Computed values

alpha-Al2O3 (space group R-3c, No. 167), C–Si complex (C_O–Si_Al), charge -3, atom: Al with 5 O at 1.77 to 2.22 Å and 1 C at 1.89 Å, 1.9 Å from the defect by r2SCAN ΔSCF (remark: such values missed their lab check, which had only other elements) → core-level Al 2p binding-energy shift (relative to the perfect crystal) -2.56 eV, initial-state part of the Al 2p shift (relative to the perfect crystal) -2.31 eV, final-state (screening) part of the Al 2p shift (relative to the perfect crystal) -0.25 eV
amorphous Al2O3 on amorphous InGa3Zn2O8, Al atom (bonded to 3 O at 1.74 to 1.77 Å and 1 N at 1.81 Å; bonded to the added N; 0.3 Å into the amorphous InGa3Zn2O8 from the interface) at an O vacancy with added NH (charge 0; 0.6 Å into the amorphous Al2O3 from the interface) in a stack by HSE06 ΔSCF (remark: atoms' shifts narrowly missed their lab check; one small model of the interface; includes a wider rearrangement of the stack; the frozen core made Al's shifts 12% off in test molecules) → core-level Al 2p binding-energy shift (relative to the same atom without the defect) -0.29 eV